Q: What does r²SCAN give for RbSe₂Yb (P6₃/mmc) (on the lattice of KYbSe2)?
A: The bulk modulus is 53 GPa.